[r2SCAN] Hf4NiP in #124, (0 0 1) surface, top layer a half layer of NiP, then 4 Hf: work function = 4.17 eV
[r2SCAN+rVV10] CuHg2InSe4 in #8, (0 0 1) surface, top layer Cu, then Se and, on the other side, top layer Hg, then Se: mean surface energy = 0.39 J/m², mean tensile surface stress averaged over directions = -0.1 N/m
[r2SCAN] YAl3C3 in P63/mmc: nearest neighbours (Al–C) = 1.97 Å, nearest neighbours (Y–C) = 2.55 Å
[r2SCAN with HSE06 band edges] RhSbAs in #14, C dopant on an As site (CAs), optimal growth conditions for forming the defect: formation energy with Fermi level in mid gap = 3.71 eV
[r2SCAN with HSE06 band edges] Zn2MoO4(TeO3) in #4, antisite Mo on the Te sublattice (MoTe): zero phonon line (hole capture at charge +1) = 2.61 eV, relaxation energy (hole capture at charge +1) = 1.03 eV, mean phonon energy (hole capture at charge +1) = 69 meV, classical barrier to nonradiative capture (hole capture at charge +1) = 0.61 eV, emission peak if radiative (hole capture at charge +1) = 1.58 eV, emission width at 300 K (hole capture at charge +1) = 0.67 eV
[r2SCAN with HSE06 band edges] Ca3SeS2 in #164, Ca self-interstitial (Ca_i), optimal growth conditions for forming the defect (remark: further charges may be stable): formation energy with Fermi level at valence band top (charge +2) = -0.98 eV, formation energy with Fermi level at valence band top (charge +1) = 1.94 eV, formation energy with Fermi level at valence band top (charge 0) = 5.00 eV
[r2SCAN] RhSbP in P21/c, (010) surface, ending in SbP over Rh, from the bulk band edges: ionization energy = 5.27 eV
[r2SCAN] CaMg2Ni9 in #166, (10-11) surface, top layer Ca, then Ni: work function = 2.88 eV
[r2SCAN+U] LaFe0.75Ni0.25O3 in #167, random substitutional alloy (remark: One of its two starts of the spins gave no result, and may have been far lower, so its energies are only upper limits): mixing energy = 23.4 meV/atom, interaction parameter = 0.623 eV per shared site, net spin moment = 0.80 μB/atom, density = 6.69 g/cm³, volume above Vegard's law = 1.0 %
[r2SCAN+rVV10 with HSE06 band edges] zinc-blende InAs in F-43m, Ca on In's site: unpaired electrons (charge 0) = 1, unpaired electrons (charge -1) = 0.00
[r2SCAN+rVV10 with HSE06 band edges] Sn3O4 in P21/c, Cl on O's site, site 4e at 0.23 0.68 0.5: transition level above valence band (+1/0) = 2.09 eV, transition level below conduction band (+1/0) = 0.39 eV, transition level above valence band (0/-1) = 2.38 eV, transition level below conduction band (0/-1) = 0.11 eV
[r2SCAN] La2ZnGa10 in #139, (1 0 1) surface, top layer Ga, then Ga, Ga, Ga and La: outer atoms move out from slab middle (Ga) = -0.05 Å